- ordered Ta0.5Nb0.5Co2 [P-3m1, No. 164], P-3m1 atomic arrangement with 38% mixed pairs: hybrid DFT (HSE06) density of states within about 0.4 eV of the Fermi level 0.498 states/eV per atom, spin polarisation near the Fermi level -1.36 %, largest spin moment on one atom 2.160 μB
- Nb2RuTi3 [P63/mmc]: DFT (r2SCAN) density of states within about 0.4 eV of the Fermi level 0.761 states/eV per atom, shear modulus (Hill average) 71.63 GPa, Young's modulus (Hill average) 188.2 GPa, elastic constant C11 263.6 GPa, elastic constant C12 98.92 GPa, elastic constant C13 129.6 GPa
- LiAgCu4Ga2S8 [Amm2], -2% biaxial strain in the (010) plane: DFT (PBEsol) density of states within about 0.4 eV of the Fermi level 0.602 states/eV per atom, energy relative to the unstrained cell 4.491 meV/atom, mean in-plane stress, positive in tension -1.973 GPa
- Pb5Si4C3 [Pm]: LAK density of states within about 0.4 eV of the Fermi level 0.239 states/eV per atom
- 9R-BaRuO3, +1.5% [1-100] uniaxial strain: TASK density of states within about 0.4 eV of the Fermi level 0.572 states/eV per atom
- PuAl3 [Pm-3m, No. 221], (001)-plane biaxial strain: +3%: hybrid DFT (HSE06) (remark: doubtful: the cells may be in different spin or electronic states, so their differences needn't come from the stated change) density of states within about 0.4 eV of the Fermi level 0.540 states/eV per atom
- V2Zr2Se7Te [Pm], on the lattice of Hf2Zr2Se7Te: vdW-DF2 density of states within about 0.4 eV of the Fermi level 0.613 states/eV per atom, spin polarisation near the Fermi level 72.47 %, largest spin moment on one atom 1.343 μB
- FeRuAu2O8 [I-4, No. 82]: DFT (r2SCAN) density of states within about 0.4 eV of the Fermi level 0.319 states/eV per atom, spin polarisation near the Fermi level 18.42 %, largest spin moment on one atom 1.302 μB
- Pt4Ni3Sn [I4/mmm, No. 139], collinear AFM, moments changing sign from one (100) plane to the next: DFT (r2SCAN) density of states within about 0.4 eV of the Fermi level 0.882 states/eV per atom, largest spin moment on one atom 0.908 μB, energy relative to the ferromagnetic start 38.83 meV per Ni atom
- Li2YScTe4 [Cmmm, No. 65]: DFT (r2SCAN) density of states within about 0.4 eV of the Fermi level 0.201 states/eV per atom, energy relative to the P2/m order 96.71 meV/atom
- BaIrAlO6 [P312, No. 149]: DFT (PBEsol) density of states within about 0.4 eV of the Fermi level 0.647 states/eV per atom
- Hf2RuAl3 [P6_3/mmc, No. 194], +1.2% [11-20] uniaxial strain: hybrid DFT (HSE06) density of states within about 0.4 eV of the Fermi level 0.538 states/eV per atom, energy relative to the unstrained cell 1.309 meV/atom, uniaxial stress, positive in tension 2.249 GPa